Simulation summary

HSE06 predicts that Lu2UO6 in Immm (temperature: 300) has a component of the lattice thermal conductivity tensor along c at 300 K (DFT-HSE06, BTE) of 6.51 W/(m K).
HSE06 predicts that GaAlAsP in R3m, No. 160 (temperature: 300) has a component of the lattice thermal conductivity tensor along c at 300 K (DFT-HSE06, BTE) of 39.99 W/(m K).
HSE06 gives CdInPSe in R3m (temperature: 300) a component of the lattice thermal conductivity tensor along c at 300 K (DFT-HSE06, BTE) of 11.17 W/(m K).
HSE06 predicts that MgHfO3 in R-3, No. 148 (temperature: 300) has a component of the lattice thermal conductivity tensor along c at 300 K (DFT-HSE06, BTE) of 8.77 W/(m K).
HSE06 predicts that Cs2NaGaF6 in R-3m, No. 166 (temperature: 300) has a component of the lattice thermal conductivity tensor along c at 300 K (DFT-HSE06, BTE) of 0.81 W/(m K).
HSE06 gives ZnAlSbTe in Pmn2_1, No. 31 (temperature: 300) a component of the lattice thermal conductivity tensor along c at 300 K (DFT-HSE06, BTE) of 13.55 W/(m K).
HSE06 predicts that SrMg2Bi2 in P-3m1, No. 164 (temperature: 300) has a component of the lattice thermal conductivity tensor along c at 300 K (DFT-HSE06, BTE) of 4.53 W/(m K).
HSE06 gives Er2Te4O11 in C2/c (temperature: 300) a component of the lattice thermal conductivity tensor along c at 300 K (DFT-HSE06, BTE) of 1.76 W/(m K).
When AgInTe2 (I-42d) is measured, the thermal conductivity is 1.55 W/(m K) (chalcopyrite). HSE06 gives AgInTe2 in I-42d (temperature: 300) a component of the lattice thermal conductivity tensor along c at 300 K (DFT-HSE06, BTE) of 2.43 W/(m K).
HSE06 gives CaBe2Te3 in Cc, No. 9 (temperature: 300) a component of the lattice thermal conductivity tensor along c at 300 K (DFT-HSE06, BTE) of 2.96 W/(m K).
HSE06 gives MgHgSn2P4 in I-4 (temperature: 300) a component of the lattice thermal conductivity tensor along c at 300 K (DFT-HSE06, BTE) of 5.14 W/(m K).
As measured, CaMoO4 (I41/a) has a thermal conductivity of 3.8 W/(m K) (tetragonal, along c, 300 K). HSE06 gives scheelite-type CaMoO4 in I41/a (temperature: 300) a component of the lattice thermal conductivity tensor along c at 300 K (DFT-HSE06, BTE) of 2.67 W/(m K).
HSE06 predicts that BaMg2(AsO4)2 in R-3, No. 148 (temperature: 300) has a component of the lattice thermal conductivity tensor along c at 300 K (DFT-HSE06, BTE) of 1.15 W/(m K).
HSE06 predicts that Cs2ZnZrSe4 in Fddd, No. 70 (temperature: 300) has a component of the lattice thermal conductivity tensor along c at 300 K (DFT-HSE06, BTE) of 0.16 W/(m K).
HSE06 predicts that chalcopyrite BeSiAs2 in I-42d (temperature: 300) has a component of the lattice thermal conductivity tensor along c at 300 K (DFT-HSE06, BTE) of 140.33 W/(m K).
HSE06 predicts that MgCdZn2Se4 in I-42m, No. 121 (temperature: 300) has a component of the lattice thermal conductivity tensor along c at 300 K (DFT-HSE06, BTE) of 7.70 W/(m K).
HSE06 predicts that YAlTeO6 in P-31c (temperature: 300) has a component of the lattice thermal conductivity tensor along c at 300 K (DFT-HSE06, BTE) of 9.67 W/(m K).
HSE06 predicts that LaGaTeO6 in P-31c, No. 163 (temperature: 300) has a component of the lattice thermal conductivity tensor along c at 300 K (DFT-HSE06, BTE) of 6.07 W/(m K).
HSE06 predicts that scheelite HfGeO4 (temperature: 300) has a component of the lattice thermal conductivity tensor along c at 300 K (DFT-HSE06, BTE) of 9.59 W/(m K).
HSE06+D3 gives GeTeS in P2_1/c, No. 14 (temperature: 300) a component of the lattice thermal conductivity tensor along c at 300 K (DFT-HSE06, BTE) of 1.86 W/(m K).
HSE06 predicts that zircon-type ScVO4 (temperature: 300) has a component of the lattice thermal conductivity tensor along c at 300 K (DFT-HSE06, BTE) of 3.30 W/(m K).
HSE06+D3 gives GeAs2 in Pbam, No. 55 (temperature: 300) a component of the lattice thermal conductivity tensor along c at 300 K (DFT-HSE06, BTE) of 23.22 W/(m K).
HSE06 predicts that Ag2InAlSe4 in I-4, No. 82 (temperature: 300) has a component of the lattice thermal conductivity tensor along c at 300 K (DFT-HSE06, BTE) of 1.09 W/(m K).
Experiment gives BiSbTe3 (R-3m) a thermal conductivity of 1 W/(m K) (lattice part, p-type). HSE06+D3 predicts that BiSbTe3 in R3m, No. 160 (temperature: 300) has a component of the lattice thermal conductivity tensor along c at 300 K (DFT-HSE06, BTE) of 1.24 W/(m K).